First-principles data

With HSE06, we obtain for CuOSSc (P4/nmm, tetragonal) a calculated band gap of 2.68 eV. Calculations on AgCuSn (Amm2, orthorhombic) with r2SCAN yield a calculated band gap of 0.00 eV.